r2SCAN meta-GGA predicts that orthorhombic Pb₄SSeTe₂ (Pmm2) (remark: doubtful) has a mean electron effective mass of 0.18 m_e.